According to DFT-HSE06, Se(O) in monoclinic hafnium dioxide (on the 4e site with 3 Hf + 1 O neighbours at a mean 2.19 Å) (remark: a charge may not be stable; the host's gap may be too narrow) has a transition level below conduction band (0/-2) of 0.05 eV.
According to r2SCAN+rVV10, the etch step (*C)2(*CF)CF + HF(g) → (*C)(*CF)CF2 + *CH (HF breaking the C-C back bond) on C(100)-(2×1):F diamond with one F per dimer C (1.01 nm² cell) (remark: charges from the smooth valence density) has a total Bader charge of the atoms that came from the gas (at the transition state) of -0.11 e and a total Bader charge of the atoms that came from the gas (with the products adsorbed) of -0.61 e.
According to RPBE on r2SCAN geometries, Rh(P) in molybdenum phosphide (space group P6̄m2) (rich limits set by the pure elements or spontaneous vacancies, ignoring other compounds) (remark: not checked against measurements) has a solution energy (Mo-rich, Rh from bulk Rh) of 2.04 eV and a solution energy (P-rich, Rh from bulk Rh) of 3.29 eV.
According to PBEsol on rescaled r2SCAN geometries, a freestanding 0.75 nm thick membrane with (100) surface orientation, made of intermetallic OsAl (space group Pm3̄m) (5 atomic layers, both faces Al-terminated) (remark: this method missed its lab check on elements' work functions) has a work function of 3.10 eV.
At the HSE06 ΔSCF on r2SCAN+rVV10 geometries level, an N atom (in NH; bonded to H, and to O of the surface; accepting an H bond from O) of reacted atomic N (turned into NH (with H from the slab, on O)) on α-cristobalite SiO₂(101) surface with 4.9 single silanol groups per nm² (coverage 0.61 per nm²) (remark: not checked against measurements; other products may be lower; less sure, as electrons probably drifted into a level that the hole pulls down; about the mean of a spin-split line) shows a core-level N 1s binding-energy shift (relative to N bonded to 3 H in gaseous NH3) of 1.51 eV.
According to r2SCAN+rVV10, a C atom (in C2H2; bonded to H and C, and to Si of the surface; one of 2 alike) of reacted C2H2 (inserted into a surface Si-Si bond) on Si(100)-(2×1), with one OH and one H on each dimer, and every OH on the same side of the row (coverage 0.85 per nm²) (remark: the surface is metastable, as it has a lower form; other products may be lower) has a bond length C-H of 1.10 Å, a bond length C-C of 1.34 Å, a bond length C-Si (to the surface) of 1.87 Å and a height above the adsorbate-free surface's top heavy atom of 0.0 Å.
According to HSE06 on r2SCAN+rVV10 geometries, (Zn, Si) co-doped layered hexagonal Al₀.₆₇Sc₀.₃₃N with 8.33% Zn and 8.33% Si on the cation sites, layers held flat (stress-free, one quasi-random Al24Sc16Si4Zn4N48 cell) (remark: this method missed its lab check) has a computed band gap (counting any defect levels) of 2.63 eV.
At the HSE06 on r2SCAN geometries level, an O atom (bonded to 2 Ga and 1 Zn; 3.26 Å from the defect) at an O vacancy (charge 0; the missing O was bonded to 2 Ga and 1 Zn; nearest metals Ga at 1.4 Å, Zn at 1.9 Å, Ga at 2.0 Å, Ga at 3.3 Å and Ga at 3.4 Å) in non-crystalline Ga-Zn oxide of metal composition Ga:Zn = 1:1 (remark: such values missed their lab check; a learned potential made the glass) shows a quadrupole coupling C_Q of ¹⁷O of 5.16 MHz.
At the PBEsol on HSE06 geometries level, Ir on Al's site in alpha-Al2O3 (space group R-3c) (charge -3, spin 1/2, about C1 symmetry) (remark: this charge is never the stable one) shows a net spin on all the Al atoms of 0.06 electrons, a net spin on all the Ir atoms of 0.64 electrons and a net spin on all the O atoms of 0.30 electrons.
At the PBE0-D3(BJ)/SMD//B3LYP-D4 with no outer waters level, the aqueous conversion of [WF3(OH)(H2O)2] (octahedral, triplet) to [WF3(OH)(H2O)2] (octahedral, singlet) (remark: not checked against measurements) shows a standard Gibbs energy change at 25 °C of 70.1 kJ/mol.
At the DFT-r2SCAN level, B on Si's site next to Si on N's site in beta-Si3N4 (space group P63/m) (on the N site with 3 Si neighbours at a mean 1.74 Å, net spin 1 μB at charge -1 and 0 μB at charge -2, in a metastable form at charge -1) (remark: one charge is never the lowest (negative U); the same atoms are lower as another defect; from an extrapolated curve; such barriers missed their lab check, and real ones can be far lower) shows a classical capture barrier from the configuration-coordinate curves (hole capture at charge -2) of 1.26 eV.
At the DFT-r2SCAN level, an O atom (of a hydroxyl; neighbours Zn at 1.98 Å (which has 4 O), Zn at 2.15 Å (5 O), In at 2.33 Å (6 O); H at 0.983 Å; 0.98 Å from the defect) at interstitial H (charge +1; as a hydroxyl; nearest metals Zn at 2.4 Å, Zn at 2.4 Å, Zn at 2.5 Å, In at 2.8 Å and Ga at 2.8 Å) in amorphous In-Ga-Zn oxide (In:Ga:Zn = 1:3:6) (remark: such values missed their lab check; a learned potential made the glass; includes a lasting rearrangement of the glass) shows a quadrupole coupling C_Q of ¹⁷O of -5.10 MHz and a field-gradient asymmetry η of 0.67.